Calculations on a (21-32)-oriented Ta5Si3N surface (P63/mcm, no. 193) with r²SCAN yield an E_vac − EF of 4.21 eV.

Calculations on a neutral Cu monovacancy (V_Cu) in Y2Cu2Ag (P4/mbm, no. 127) (under copper-rich conditions) with r2SCAN+rVV10 yield a defect formation energy of 0.54 eV.

Calculations on the (001) surface of Li2CaGeO4 (I-42m) with r2SCAN+rVV10 (remark: may be polar) yield a specific surface energy of 2.26 J/m^2.

Calculations on a (110)-oriented Ti2TcCo surface (Fm-3m, no. 225) with r²SCAN yield a specific surface energy of 2.70 J/m^2.

Calculations on a (001)-oriented Ta4N5 surface (I4/m, no. 87) (sites: 1) with RPA, on RPBE's structures yield an E_ads(H) from the RPA of -0.16 eV.

With r²SCAN, we obtain for Cr5Si3 (I4/mcm) (no spin) a formation energy of -0.13 eV atom⁻¹. When Cr5Si3 (I4/mcm) is measured, the formation enthalpy is -279.6 kJ/mol, or -0.36223 eV/atom (298.15 K).

With r2SCAN+rVV10, we obtain for Ca2OSe (P4/nmm, no. 129) a formation energy of -2.73 eV atom⁻¹.

With HSE, we obtain for Cs2Y2Sb2Se9 (C2/m, no. 12) a calculated electronic band gap of 1.46 eV.

With r²SCAN, we obtain for Zr48Be (P-31m) (no spin) a volumetric mass density of 6.39 g cm⁻³, a cohesion energy of 5.61 eV atom⁻¹ and an electronic density of states at the Fermi level N(EF) of 0.84 per eV per atom.

With HSEsol, we obtain for AgGa7Al8Sb16 (P1) a mean atomic volume of 28.5 Å³ per atom.

Calculations on a (111)-oriented Os3PtAl4 surface (Pmmm, no. 47) with r²SCAN yield an E_vac − EF of 5.03 eV.

With r²SCAN, we obtain for a (20-21)-oriented Y3Rh2In3 surface (P-62m, no. 189) a specific surface energy of 1.12 J/m^2.